| crystal | space group | case | method | remark | result |
|---|---|---|---|---|---|
| InGa3Sc2N6 | R3 | - | LAK | doubtful: it includes the strain energy of another functional's geometry | formation energy -0.91 eV per atom |
| Al₅PAsSb₃(0 1 0) surface | Imm2 | 6.3 Å film | HSE12 | - | computed smallest direct gap 1.029 eV |
| Na₂LiRh₃S₆ | R3̄ | - | SOGGA | - | electron effective mass 0.36 electron masses |
| Ga3Al2P5 | Imm2 | - | PET-MAD-S 1.6+D3(BJ) (machine-learned potential) | - | volume 20.1 Å³ per atom |
| Cr₃CoTe₄Br₄ | P1 | - | r2SCAN+rVV10 | - | magnetic moment 0.75 μB per atom |
| BaWO4 | C2/c | V substituting for W, 1 in 4 | DFT-LDA | doubtful: it includes the strain energy of another functional's geometry | substitution energy 1.82 eV |
| FeCo3B4 | Pm | Cu substituting for Co (site 3 of 3), 16.7% Cu | r2SCAN+rVV10 | - | density of states within about 0.4 eV of the Fermi level 0.366 states/eV per atom; spin polarisation near the Fermi level -7.90 %; net spin moment of the cell 1.908 μB; largest spin moment on one atom 1.535 μB |
| Ni5Pt3Sn8 | C2/m | - | r2SCAN meta-GGA | - | mean distance from Pt to its 8 nearest neighbours 2.678 Å; mean distance from Ni to its 8 nearest neighbours 2.637 Å |
| BaIr₄In₆(1 0 0) surface | I4̄2m | 10.5 Å film | MS-PBEl | - | work function 3.94 eV |
| RbNa₂ReO₄ | I4̄ | - | DFT-LDA | - | computed band gap 1.72 eV |
| Sc₃AsTe₃(0 1 0) surface | P2₁/m | 9.9 Å film | GGA-PBEsol | - | electron affinity 4.99 eV |
| Hf₄Zr₂C₃O₂ | C2 | - | SCAN+rVV10 | - | density of states within about 0.4 eV of the Fermi level 0.271 states/eV per atom |